Simulation summary

We ran PBEsol on r2SCAN geometries on Os solute in rhodium silicide [Pnma, No. 62] (rich limits set by the pure elements or spontaneous vacancies, ignoring other compounds) (remark: the same calculation in r2SCAN missed its lab check) and found that its Rh-rich equilibrium activation enthalpy of diffusion via V_Rh, with its most stable site as the zero of energy is 5.97 eV and its Si-rich equilibrium activation enthalpy of diffusion via V_Rh, with its most stable site as the zero of energy is 4.20 eV. When an O atom (bonded to 4 In; 2.79 Å from the defect) at interstitial H (charge +1; as a hydroxyl; nearest metals Ga at 2.4 Å, Ga at 2.7 Å, In at 2.8 Å, In at 2.8 Å and In at 2.8 Å) in amorphous ternary oxide containing indium and gallium in a mole ratio of 1 to 1 is calculated with HSE06 on r2SCAN geometries (remark: such values missed their lab check; a learned potential made the glass), the ¹⁷O NMR quadrupolar coupling parameter C_Q is 1.33 MHz. We ran HSE06 ΔSCF on r2SCAN+rVV10 geometries on a Co atom (in a molecule with no bond to the surface; bonded to 5 C and Co; one of 2 alike) of intact adsorbed dicobalt hexacarbonyl tert-butylacetylene on hydroxylated (0001) surface of α-Al$_{2}$O$_{3}$ with a bridging OH density of 15.3 nm⁻² (coverage 0.73 per nm²) (remark: not checked against measurements; less sure for a transition metal in a compound) and found that its core-level Co 2p3/2 binding-energy shift (relative to Co bonded to 5 C and Co in gaseous CCTBA) is -0.89 eV. We ran PBEsol on HSE06 geometries on Ga on Ti's site next to a vacancy of O in rutile TiO2 [P42/mnm] (charge +2, spin 1/2, about C1 symmetry, nucleus: Ti with 6 O at 1.87 to 2.14 Å, 2.14 Å from the atom with the most spin) and found that its isotropic part of the ⁴⁷Ti hyperfine tensor is 1.94 MHz, its axial component of the ⁴⁷Ti hyperfine tensor, (A∥ − a$_{iso}$)/2 is -0.16 MHz, its ⁴⁷Ti quadrupolar coupling constant is -16.3 MHz and its local spin population from Voronoi analysis is -0.020 electrons. We ran r2SCAN-D4/SMD//B3LYP-D4 on the combined attack of HF and H$_{3}$O⁺ on a Si(OH)$_{3}$-N(CH$_{3}$)SiH$_{3}$ cluster representing SiCN with Si–N bond rupture in aqueous medium (3 further explicit waters, etchant at 1 mol/L, its parts already together, associative path) (remark: this method missed its lab check) and found that its Gibbs free energy of association of the separated reactants into the reactant complex at 25 °C is 3.7 kJ/mol, its first transition-state free energy with respect to infinitely separated reactants (silicon–fluorine bond formation and hydrogen transfer, 25 °C) is 14.3 kJ/mol, its free energy of the adduct intermediate relative to the isolated reactants at 25 °C is -28.5 kJ/mol, its Gibbs free energy of TS2 (Si–N bond cleavage) relative to the separated reactants at 25 °C is -7.3 kJ/mol and its ΔG(separated reactants → product complex) at 25 °C is -80.1 kJ/mol. When the P63mc phase of GaN incorporating 2.7×10²¹ Pb atoms per cm³ in place of 6.25% of its Ga atoms (periodic array of neutral dopants, at the undoped r2SCAN lattice, no spin-orbit coupling) is calculated with HSE06 on r2SCAN geometries (remark: not checked against measurements), the theoretical E$_{C}$ − E$_{V}$ of the undoped host is 3.199 eV. When the band of the torsion of NH2 bonded to Hf (mixed with the bend of OH bonded to Hf and Si; one mode per cell) at the reacting site after the step O-HfBr3* + NH3 → O-HfBr2(NH2)* + HBr (earlier: HfBr4 binds at O-H and loses Br as HBr) on (101)-oriented alpha-cristobalite SiO$_{2}$ with 4.9 Q3 Si-OH surface sites per nm² (1.6 nm² cell) is calculated with HSE06-D3(BJ) (remark: not checked against measurements; the product may have lower forms; less sure, as it couples to atoms that were held), the infrared band strength per cell for out-of-plane polarisation is 0.5 km/mol. We ran r²SCAN on Hf$_{0.5}$Zr$_{0.5}$O$_{2}$:Sr (Pca2₁, 3.12% cation-site substitution, 1.56% of O sites vacant for charge balance) ((001) film at -2% biaxial strain, one quasi-random Zr16Hf15SrO63 cell, uniform polarization reversal through the tetragonal structure) (remark: not checked against measurements) and found that its transition-state energy for polarization switching, relative to the initial polar state is 57.6 meV per formula unit, its reaction energy of polarization switching, E$_{final}$ − E$_{initial}$, without dopant rearrangement is 34.6 meV per formula unit and its half of the polarisation reversal 2P_s along the c-axis is 52.6 μC/cm2. We ran r²SCAN on a Ga atom (bonded to 4 O; 2.70 Å from the defect) at interstitial H (charge -1; as a hydroxyl; nearest metals Ga at 2.3 Å, Ga at 2.6 Å, Zn at 2.6 Å, Ga at 2.7 Å and In at 2.9 Å) in amorphous In-Ga-Zn-O (In:Ga:Zn = 3:2:1) (remark: such values missed their lab check; a learned potential made the glass; it may ionize in a larger cell; metals trap two of the electrons, and in HSE06 such forms are almost never as stable as charge +1) and found that its ⁷¹Ga C_Q is 13.9 MHz and its asymmetry parameter of the nuclear quadrupole interaction is 0.33. When the band of the skeletal bend at Mo bonded to four O (mixed with the motion of the slab's own bonds; one mode per cell) at the reacting site after the step O-H* + O-MoO2Cl* → (O)2MoO2* + HCl (earlier: MoO2Cl2 binds at O-H and loses Cl as HCl) on OH/H-terminated Si(100)-(2×1) (one of each per dimer, all OH on the same side of the dimer row) (1.2 nm² cell) is calculated with GGA-PBEsol (remark: the product may have lower forms; less sure, as it couples to atoms that were held), the harmonic wavenumber is 328 cm-1. When CHCC(CH)O adsorbed on Ir(100) is calculated with optB88-vdW//rev-vdW-DF2 (remark: the same calculation in rev-vdW-DF2 missed its lab check), the reaction energy to form it from the gases CH$_{4}$, H$_{2}$O and H$_{2}$ is 3.90 eV. When an isolated Ga adatom on the bare InP(110) surface is calculated with transition-state theory on rev-vdW-DF2 with r2SCAN+rVV10's prefactor (remark: the same calculation in r2SCAN+rVV10 missed its lab check on barriers; only a scale, as the barrier is under 3 kT), the adatom hop rate per path along the easy diffusion direction at 400 °C is 1.1e+11 s⁻¹. We ran PBEsol ΔSCF on r2SCAN+rVV10 geometries on a surface Al atom (bonded to 3 N, and to F of the adsorbate; level with the adsorbate-free surface's top heavy atom; one of 2 alike) beside reacted XeF2 (split into Xe (on Al) and 2 × F (on Al)) on bare AlN(10-10) (coverage 1.08 per nm²) (remark: its lab check passed, but had no case like this; other products may be lower; less sure, as electrons probably drifted into a level that the hole pulls down) and found that its ΔE$_{B}$(Al 2p3/2) relative to the substrate line is 0.29 eV. We ran DD-PBE0 on HSE06 geometries on fluorine at the oxygen position next to fluorine at the oxygen position (F$_{\mathrm{O}}$–F$_{\mathrm{O}}$) in monoclinic zirconia [P2$_{1}$/c, No. 14] (charge +1, spin 1/2, on the O site with 3 Zr at a mean 2.09 Å and the O site with 3 Zr at a mean 2.09 Å, about C1 symmetry, nucleus: Zr with 7 O at 2.07 to 2.27 Å, 3.28 Å from the atom with the most spin) and found that its local spin population from Voronoi analysis is 0.116 electrons. When perovskite SrTiO3 with 1 Pb for Sr in 8 formula units (stress-free, space group R3) is calculated with DD-PBE0 on r2SCAN+rVV10 geometries (remark: not checked against measurements), the theoretical bandgap is 3.50 eV. When an ordered monolayer of the thiol C11H24OS (R-SH → RS* + ½ H2, R = 11-hydroxyundecyl) on clean Rh(111) single-crystal surface (4.02 molecules per nm², 1 per cell) is calculated with r2SCAN+rVV10 on rev-vdW-DF2 geometries (remark: this kind of calculation missed its lab check; such changes were mostly too negative), the Φ$_{coated}$ − Φ$_{uncoated}$ is -2.08 eV.